## RhNi₃Al₄ [Im3̄m]
PBEsol results
bulk modulus: 181 GPa

## LaScSbTe [R3m]
MACE-MPA-0 (machine-learned potential) results
bulk modulus: 55 GPa

## LaIrGa₅ [P4/mmm]
HSE03 results
bulk modulus: 91 GPa

## Mg₂Sc₆BO [Fm3̄m]
PBEsol results
bulk modulus: 80 GPa